First-principles data

crystal  case  method  remark  result
Ti3AlC(100)/InAs(110) interface  -  r2SCAN+rVV10 with HSE06 band edges  this method failed a lab check: a barrier's change between two metals on one substrate  Schottky barrier Φ_n -0.23 eV; Schottky barrier Φ_p 0.52 eV
interface between IrSn2 and GaN(000-1)  -  r2SCAN with HSE06 band edges  this method failed its lab check  Schottky barrier Φ_n 1.68 eV; Schottky barrier Φ_p 1.47 eV
CoAl(110)–Al-terminated LiAlO2(101) interface  -  r2SCAN+rVV10 with HSE06 band edges  -  Schottky barrier Φ_n 2.86 eV
interface between Pd5In3 and 4H-SiC(0001)  -  r2SCAN with HSE06 band edges  this method failed its lab check  Schottky barrier Φ_n 1.59 eV; Schottky barrier Φ_p 1.54 eV
interstitial Cu at the TiSi(111)/Si(001) interface  incorporated dose: 1.12x10^14 at/cm2  DFT (r2SCAN)  another sort of site lies lower; a nearly equal site gives another shift; an idealized interface; this method failed its lab check  n-type Schottky barrier height 0.27 eV; p-type Schottky barrier height 0.51 eV
Ca(111)/YOF(0001) interface  -  r2SCAN+rVV10 with HSE06 band edges  this method failed a lab check: a barrier's change between two metals on one substrate  Schottky barrier Φ_n 1.18 eV; Schottky barrier Φ_p 5.48 eV
ML MoSSe (S side down)/Sb(0001) interface  -  r2SCAN+rVV10 with HSE06 band edges  this method failed a lab check: a barrier's change between two contacts, against spectra  Schottky barrier Φ_n 0.166 eV; Schottky barrier Φ_p 1.781 eV
interface between Sc2Pt and AlN(0001)  -  r2SCAN with HSE06 band edges  this method failed its lab check  Schottky barrier Φ_n 2.69 eV; Schottky barrier Φ_p 2.92 eV